DFT results

Formula  Space group  Case  Theory  Density of states within about 0.2 eV of the Fermi level [states/eV per atom]  Energy relative to the unstrained cell [meV/atom]  Mean in-plane stress, positive in tension [GPa]
Ga1 Si1 Ti1  Cmcm  under biaxial strain of +2.4% in the (001) plane, other dimensions fixed  HISS  0.310  15.64  6.832